DFT results

| crystal | symmetry | method | remark | top zone-centre optical mode [1/cm] |
|---|---|---|---|---|
| Sr(OH)Br | C2/m, monoclinic | DFT-r2SCAN | without LO-TO splitting | 3791 |